Computed values

According to r2SCAN, a neutral V<sub>Si</sub> center (site 6 of 7) in SnSi<sub>7</sub> (P2<sub>1</sub>/m, monoclinic) (simulation box of 32 atoms) has an average DOS within approximately ±0.4 eV of the Fermi level of 0.139 states/eV per atom. At the GAM level, a neutral V<sub>Pt</sub> center (next to 4 Co and 8 Cu) in Co<sub>3</sub>Pt<sub>2</sub>Cu<sub>3</sub> (Pmmm, orthorhombic) (simulation box of 32 atoms) shows an average DOS within approximately ±0.4 eV of the Fermi level of 1.132 states/eV per atom, a spin polarisation near the Fermi level of -77.58 %, a net spin magnetisation per cell of 25.14 μB and a maximum local spin moment of 1.954 μB. At the N12 level, a Pt<sub>Pd</sub> center in PdNi<sub>3</sub>GeSi (P3m1, trigonal) (sublattice concentration 1/6) shows an average DOS within approximately ±0.4 eV of the Fermi level of 0.496 states/eV per atom. At the HSE06 level, a neutral V<sub>O</sub> center (site 1 of 3) in BaNbP<sub>2</sub>O<sub>8</sub> (C2/m, monoclinic) (simulation box of 36 atoms) shows an average DOS within approximately ±0.4 eV of the Fermi level of 0.179 states/eV per atom. At the r2SCAN level, a Zr<sub>Ca</sub> center in Ca<sub>2</sub>PtZn<sub>3</sub>Ga<sub>4</sub> (P-4m2, tetragonal) (sublattice concentration 1/8) shows an average DOS within approximately ±0.4 eV of the Fermi level of 0.381 states/eV per atom. According to vdW-DF2, Au<sub>3</sub>Ag<sub>7</sub>Sn (P3m1, trigonal) has an average DOS within approximately ±0.4 eV of the Fermi level of 0.296 states/eV per atom. At the rVV10 level, Np<sub>2</sub>Se<sub>5</sub> (P4<sub>2</sub>/nmc, tetragonal) shows an average DOS within approximately ±0.4 eV of the Fermi level of 1.199 states/eV per atom and a spin polarisation near the Fermi level of 87.69 %. According to r2SCAN, Nb<sub>3</sub>Mo<sub>13</sub> (Pm-3m, cubic) has an average DOS within approximately ±0.4 eV of the Fermi level of 0.472 states/eV per atom. At the HISS level, a neutral N interstitial in Y3Al4Ge2 (P31m) (27-atom cell) shows an average DOS within approximately ±0.4 eV of the Fermi level of 0.267 states/eV per atom. According to r2SCAN, a Zn<sub>Mg</sub> center in Ba<sub>2</sub>MgPtO<sub>6</sub> (Fm-3m, cubic) (sublattice concentration 1/4) has an average DOS within approximately ±0.4 eV of the Fermi level of 0.644 states/eV per atom. According to r²SCAN+SOC, Zr<sub>5</sub>GaSn<sub>2</sub> (I4/mcm, tetragonal) has an average DOS within approximately ±0.4 eV of the Fermi level of 0.885 states/eV per atom. According to r²SCAN+SOC, a neutral Cu vacancy (site 3 of 5) in AuCu5Sn5Bi (P1) (24-atom cell) has an average DOS within approximately ±0.4 eV of the Fermi level of 0.374 states/eV per atom. According to LDA, V substituting for Ti (next to 3 Al, 12 Mn and 1 Ti) in Ti3Mn8Al (P3m1) (1 in 9) has an average DOS within approximately ±0.4 eV of the Fermi level of 1.190 states/eV per atom. At the PBEsol level, a neutral V<sub>Zr</sub> center (next to 5 Te and 8 Zr) in Zr<sub>2</sub>Te (C2/m, monoclinic) (simulation box of 36 atoms) shows an average DOS within approximately ±0.4 eV of the Fermi level of 0.883 states/eV per atom. According to TM, W<sub>3</sub>P (I-42m, tetragonal) has an average DOS within approximately ±0.4 eV of the Fermi level of 0.599 states/eV per atom. At the HSEsol level, an Ag<sub>Si</sub> center in tetragonal yttrium disilicide (dopant: Ag, 5%) shows an average DOS within approximately ±0.4 eV of the Fermi level of 0.334 states/eV per atom. According to PBEsol, Mg substituting for Zn (site 1 of 2) in Cd2Zn3O5 (R-3m) (1 in 12) has an average DOS within approximately ±0.4 eV of the Fermi level of 0.158 states/eV per atom. According to vdW-DF3-opt1, ZrNi<sub>4</sub>Cu (F-43m, cubic) has an average DOS within approximately ±0.4 eV of the Fermi level of 0.695 states/eV per atom. At the PBEsol level, Fr<sub>2</sub>VBr<sub>6</sub> (Fm-3m, cubic) shows an average DOS within approximately ±0.4 eV of the Fermi level of 0.454 states/eV per atom, a spin polarisation near the Fermi level of 98.81 % and a maximum local spin moment of 1.069 μB. At the PBEsol level, a neutral Co<sub>Ru</sub> center in RuIrCo (I4mm, tetragonal) (simulation box of 27 atoms) shows an average DOS within approximately ±0.4 eV of the Fermi level of 1.270 states/eV per atom, a spin polarisation near the Fermi level of -4.74 % and a maximum local spin moment of 1.078 μB. According to r2SCAN, a Hg<sub>Al</sub> center (next to 10 Al and 2 Ta) in TaAl<sub>7</sub> (Fm-3m, cubic) (sublattice concentration 1/56) has an average DOS within approximately ±0.4 eV of the Fermi level of 0.579 states/eV per atom. At the r2SCAN level, a neutral P<sub>i</sub> center in molybdenum phosphide (MoP) (P6<sub>3</sub>/mmc, hexagonal) (biaxially strained by +1% in the (0001) plane, cell of 36 atoms) shows an average DOS within approximately ±0.4 eV of the Fermi level of 0.372 states/eV per atom. At the r²SCAN+SOC level, fcc elemental silver shows an average DOS within approximately ±0.4 eV of the Fermi level of 0.283 states/eV per atom. At the PBEsol level, a neutral V<sub>Pd</sub> center in ScPtPd<sub>2</sub> (P4/mmm, tetragonal) (simulation box of 32 atoms) shows an average DOS within approximately ±0.4 eV of the Fermi level of 0.649 states/eV per atom. According to r2SCAN, K substituting for La in LaCo2BP (I4mm) (1 in 5) has an average DOS within approximately ±0.4 eV of the Fermi level of 0.518 states/eV per atom. According to HISS, Ga<sub>4</sub>AlN<sub>2</sub>As<sub>3</sub> (R3m, rhombohedral) has an average DOS within approximately ±0.4 eV of the Fermi level of 0.037 states/eV per atom. According to r²SCAN+SOC, TiIrGe (P-6m2, hexagonal) has an average DOS within approximately ±0.4 eV of the Fermi level of 0.611 states/eV per atom. At the rev-vdW-DF2 level, a neutral H<sub>i</sub> center in PbSnS<sub>2</sub> (P3m1, trigonal) (simulation box of 36 atoms) shows an average DOS within approximately ±0.4 eV of the Fermi level of 0.179 states/eV per atom. According to HISS, a neutral V<sub>Sc</sub> center (next to 1 As, 2 Bi and 3 Se) in Sc<sub>4</sub>BiAsSe<sub>2</sub> (P2/m, monoclinic) (simulation box of 32 atoms) has an average DOS within approximately ±0.4 eV of the Fermi level of 0.292 states/eV per atom. At the r²SCAN+SOC level, Sc2TeSe (P63/mmc) shows an average DOS within approximately ±0.4 eV of the Fermi level of 0.464 states/eV per atom. At the HSEsol level, Pd5Au2Ag (Pbam) shows an average DOS within approximately ±0.4 eV of the Fermi level of 0.605 states/eV per atom. According to WC, rocksalt cadmium(II) oxide has an average DOS within approximately ±0.4 eV of the Fermi level of 0.309 states/eV per atom.